First-principles data

| Crystal | System | Theory | Remark | Ionization potential [eV] |
|---|---|---|---|---|
| Br1 K1 | 2D sheet | GGA-PBEsol | - | 6.1 |
| ordered W0.5Mo0.5Se2 | 2D sheet, in-plane strain: +1%, biaxial | HSE03 | - | 5.5 |
| In6 S1 Se4 Te1 | 2D sheet, in-plane uniaxial ε = +3.2%, ⊥ shortest lattice translation, other dimensions kept constant | GGA-PBE | doubtful | 5.8 |
| GeSc2SeTe3 | sheet | MS2 | doubtful | 4.8 |
| Ge1 Se1 | 2D sheet, in-plane strain: +1.6%, biaxial | LDA | - | 4.7 |
| Ga1 S1 | 2D sheet, in the unit cell of GaSe | HSE06@PBE | - | 6.5 |
| Mg1 O2 Pb1 | 2D sheet | PBE0@PBE | - | 5.6 |
| Sb3 Sc1 Se3 Te3 | 2D sheet | r²SCAN | - | 5.3 |
| BiSbSe2Te | sheet, +1.5% biaxial strain in its plane | rSCAN | - | 5.9 |
| Hf1 S1 Se1 | 2D sheet | LDA | - | 6.1 |
| ordered In0.5Ga0.5Te | 2D sheet | r²SCAN | doubtful | 5.5 |
| S4 Sn1 Zr1 | 2D sheet | GGA-PBEsol | - | 6.5 |
| ordered Hf0.5Zr0.5Se2 | 2D sheet, in-plane strain: +3%, biaxial | GGA-PBEsol | - | 5.8 |
| Bi2 S3 | 2D sheet, in-plane strain: -1%, biaxial | GGA-PBEsol | - | 6.3 |
| Br2 Mg1 | 2D sheet | AM05 | - | 7.3 |
| Bi1 Ge1 Sb1 Te4 | 2D sheet | rev-vdW-DF2 | doubtful | 4.8 |